r²SCAN predicts that BaSiO3 [R-3m] has a κ_L along a at 300 K (BTE, r2SCAN) of 3.33 W/m·K, a lattice contribution to the thermal conductivity along b at 300 K (Boltzmann transport, r2SCAN meta-GGA) of 3.33 W/m·K, a c-axis phonon thermal conductivity κ_ph at T = 300 K (Boltzmann transport equation, r²SCAN meta-GGA) of 5.80 W/m·K, a phonon mean free path at 50% cumulative lattice thermal conductivity at 300 K (BTE, r2SCAN) of 24.5 nm, an average LTC at 300 K excluding isotope scattering, from r2SCAN Boltzmann transport calculations of 4.17 W/m·K and a r2SCAN BTE 4ph share of heat-carrying phonon scattering at T = 300 K of 6.7 %.

r2SCAN+rVV10 gives Pt7Rh2 [#12] a shear modulus of 96 GPa and a Young's modulus (Y) of 257 GPa.

HSE06 predicts that Ge2STe [#11] has an ion-clamped dielectric constant of 21.23, a wavenumber of the lowest optical phonon at the Γ point of 42 cm-1 and a highest zone-centre phonon wavenumber with the longitudinal-optical (LO) correction of 310 cm-1.

r²SCAN gives YMn4Ga4Al4 [I4/mmm] a net spin moment of 0.85 μB/atom.

r²SCAN gives the (100) surface of Ti3Al2O [P4132] an E_vac − E_F of 3.78 eV.

HSE06 gives Cd2Ga2O5 [R3m] a theoretical E_g of 1.42 eV.

r²SCAN gives LuO4Pa [#123] a net spin moment of 0.00 μB/atom.

vdW-DF-cx gives Ga2Mg3Sr [#12] a mass per unit volume of 3.47 g cm⁻³, an energy relative to the most stable decomposition products of 19 meV/atom and a total DOS at the Fermi energy of 0.37 per eV per atom.

r2SCAN+rVV10 gives the (100) surface plane of Nb2O13Se4 [#7] a surface formation energy of 0.60 J/m2.

r²SCAN gives La5Te7 [#12] a bulk modulus K of 46 GPa.

Boltzmann equation in r2SCAN predicts that palladium selenate (PdSeO4) [#15] has a fraction of the phonon thermal conductivity carried by interband tunneling at 300 K (r2SCAN BTE) of 6.17 %, a κ_L anisotropy (max/min) at 300 K from the r²SCAN phonon BTE of 3.78, a smallest principal value of the lattice thermal conductivity tensor at 300 K calculated with the r²SCAN functional of 1.99 W/m·K, an average phonon linewidth-to-frequency ratio at 300 K from the Boltzmann transport equation with r2SCAN of 2.73 % and an average lattice thermal conductivity at 300 K from the Boltzmann transport equation with r2SCAN of 4.96 W/m·K.

Kwant, on bands from HSE06 with spin-orbit coupling gives olivine GeInLiO4 (remark: or less) a peak tunnelling current density under forward bias of -6 log₁₀ of A/cm² and a J_tunnel at 0.3 V reverse bias of -6 log₁₀ of A/cm².